Computed values

Crystal & Symmetry & System & Functional & Remark & Result \\
\hline
SnGe6Se3Te4 & #160 & -0.75% biaxial strain in the (0001) plane & rev-vdW-DF2 & - & E(ε) − E(0) 0.875 meV/atom; avg. in-plane stress (+ = tension) -0.669 GPa \\
MnPd11 & Immm & +1.6% biaxial strain in the (001) plane, other dimensions held & PET-OMat-S (machine-learned potential) & not the ground state & E(ε) − E(0) 7.393 meV/atom; avg. in-plane stress (+ = tension) 4.818 GPa \\
SnGeSe2 & C2/m & -1% uniaxial strain along [0001] & r²SCAN & - & E(ε) − E(0) 0.560 meV/atom; σ (uniaxial, tension positive) -0.660 GPa \\
perovskite BiInO3 & #33 & +1.6% uniaxial strain along [010], other dimensions held & PBEsol & - & E(ε) − E(0) 1.636 meV/atom; σ (uniaxial, tension positive) 2.745 GPa \\